First-principles data

Crystal  Space group  System  Functional  Remark  Result
MnTi7F24 (manganese titanium fluoride)  No. 2  -  r2SCAN+U  -  G 24 GPa; E 47 GPa
V-W-Mo compound V3W4Mo4  No. 12  -  r2SCAN  -  atomic volume 15.1 Å³ per atom
Mn2Ir  Cmmm  (151) surface  r2SCAN  -  surface formation energy 2.35 J/m^2
YZr2N3 (yttrium zirconium nitride)  No. 164  -  r2SCAN  -  atomic volume 12.8 Å³ per atom
Cs6OCl4  No. 167  -  r2SCAN+rVV10  -  G 9 GPa; E 22 GPa
LaN2  C2/c  (111) surface  r2SCAN  -  workfunction 2.56 eV
Ag2HgSiTeSe3  Cm  -  r2SCAN  -  r2SCAN-calculated ε_inf 9.50
AgCu2PS4  No. 31  -  a search for surface states (r2SCAN)  may differ on a face or cut of like energy  computed energy gap at the crystal face 1.54 eV
LiCuAl2Te4  I-4  -  HSE06  -  computed band gap Eg 2.57 eV
CsAlSe2 (cesium aluminum selenide)  No. 15  (010) face  r2SCAN+rVV10  -  ionization energy 4.63 eV
Ni4TiGeO8  F-43m  -  r2SCAN  -  largest local moment 1.63 Bohr magnetons; saturation magnetisation μ_0M_s 0.00 T; FM stabilisation energy against the most favourable competing order -4 meV per magnetic atom
HgTi8Sn7F48  Fm-3m  -  PBE0  -  atomic volume 19.3 Å³ per atom